According to MS-B86bl, the (110) face of tetragonal MnAgAl2 (space group P4/mmm) (5.9 Å thick layer) (remark: doubtful) has an electronic DOS in a window of about ±0.2 eV centered on the Fermi energy of 0.449 states/eV per atom and a spin polarisation of the electronic states near the Fermi level of -24.47 %.
According to r²SCAN+rVV10, tetragonal Ag7Cu3 (space group P4/mmm) has an electronic DOS in a window of about ±0.2 eV centered on the Fermi energy of 0.279 states/eV per atom.
At the r²SCAN+SOC level, the (001) face of orthorhombic BaCa2Sn (space group Cmcm) (4.5 Å thick layer) shows an electronic DOS in a window of about ±0.2 eV centered on the Fermi energy of 0.975 states/eV per atom.
According to r²SCAN+D3(BJ), rhombohedral Sc3S2 (space group R-3c) has an electronic DOS in a window of about ±0.2 eV centered on the Fermi energy of 0.709 states/eV per atom.
At the DFT (r2SCAN) level, the (001) surface of Sc6FeZn5 (space group Immm) (13.7 Å film) shows an electronic DOS in a window of about ±0.2 eV centered on the Fermi energy of 0.741 states/eV per atom.
At the DFT (PBEsol) level, the (001) face of orthorhombic CaNiIn2 (space group Cmcm) (11.3 Å thick layer) shows an electronic DOS in a window of about ±0.2 eV centered on the Fermi energy of 0.659 states/eV per atom.
At the DFT (PBEsol) level, tetragonal In2GaTe3 (space group I4/mmm) shows an electronic DOS in a window of about ±0.2 eV centered on the Fermi energy of 0.439 states/eV per atom.
At the HISS+SOC level, the (0001) face of trigonal Sr2PtIn6 (space group P-3m1) (12.6 Å thick layer) (remark: doubtful) shows an electronic DOS in a window of about ±0.2 eV centered on the Fermi energy of 0.552 states/eV per atom.
At the OFR2 level, Ta5Pd (space group P4/mmm) shows an electronic DOS in a window of about ±0.2 eV centered on the Fermi energy of 0.974 states/eV per atom.
According to DFT (PBEsol), the (010) face of orthorhombic VPd5 (space group Cmmm) (11.4 Å thick layer) has an electronic DOS in a window of about ±0.2 eV centered on the Fermi energy of 1.016 states/eV per atom, a spin polarisation of the electronic states near the Fermi level of 29.42 % and a largest atomic spin magnetic moment of 0.418 μB.
At the BEEF-vdW level, tetragonal MnFe7 (space group I4/mmm) shows an electronic DOS in a window of about ±0.2 eV centered on the Fermi energy of 0.845 states/eV per atom, a spin polarisation of the electronic states near the Fermi level of 38.02 % and a largest atomic spin magnetic moment of 2.320 μB.
According to hybrid DFT (HSE06), the (100) surface of NbNi2Si2 (space group I4/mmm) (5.4 Å film) has an electronic DOS in a window of about ±0.2 eV centered on the Fermi energy of 0.540 states/eV per atom.